First-principles data

* TbPtAs (P4_2/mmc): SevenNet-0 (machine-learned potential) volume 22.5 Å³ per atom
* CsScS2 (P6_3/mmc): MACE-MPA-0 (machine-learned potential) lowest optical phonon at the zone centre (negative if imaginary) 49.28 cm⁻¹
* Nb6GeSb (Pm-3): MACE-MPA-0 (machine-learned potential) formation energy -0.30 eV per atom
* elpasolite Cs2NaYBr6, +1.6% biaxial strain in the (001) plane: LDA energy relative to the unstrained cell 2.550 meV/atom, mean in-plane stress, positive in tension 0.794 GPa